derived from a search for surface states (r²SCAN) predicts that Ba7O24SrTi8 (space group I4mm, tetragonal) (remark: may differ on a face or cut of like energy) has a share of the crystal's semilocal gap that the face keeps of 87 %. derived from a search for surface states (r²SCAN+rVV10) gives HgZn2Se3 (space group Cc) (remark: may differ on a face or cut of like energy) a share of the crystal's semilocal gap that the face keeps of 97 %. derived from a search for surface states (r²SCAN+rVV10) gives Cd2CuGaTe4 (space group I-42m, tetragonal) (remark: may differ on a face or cut of like energy) a share of the crystal's semilocal gap that the face keeps of 100 %. derived from a search for surface states (r²SCAN) gives OsSbS (space group P21/c) (remark: may differ on a face or cut of like energy) a share of the crystal's semilocal gap that the face keeps of 26 %. derived from a search for surface states (r²SCAN) gives chalcopyrite BCuSe2 a share of the crystal's semilocal gap that the face keeps of 66 %. derived from a search for surface states (r²SCAN) gives WZ indium monophosphide (remark: may differ on a face or cut of like energy) a share of the crystal's semilocal gap that the face keeps of 100 %. derived from a search for surface states (r²SCAN) predicts that Lu2O11Te4 (space group C2/c, monoclinic) has a share of the crystal's semilocal gap that the face keeps of 83 %. derived from a search for surface states (r²SCAN) gives IrSbSe4 (space group C2/m) a share of the crystal's semilocal gap that the face keeps of 100 %. derived from a search for surface states (r²SCAN) predicts that aragonite calcium carbonate (space group Pnma, orthorhombic) (remark: may differ on a face or cut of like energy) has a share of the crystal's semilocal gap that the face keeps of 95 %. derived from a search for surface states (r²SCAN) predicts that Sc2In4O9 (space group P-3c1) (remark: may differ on a face or cut of like energy) has a share of the crystal's semilocal gap that the face keeps of 89 %. derived from a search for surface states (r²SCAN) gives pyrochlore samarium dititanate (remark: 4f levels left out) a share of the crystal's semilocal gap that the face keeps of 91 %. derived from a search for surface states (r²SCAN) predicts that chalcopyrite BeSiAs2 (space group I-42d) (remark: may differ on a face or cut of like energy) has a share of the crystal's semilocal gap that the face keeps of 45 %.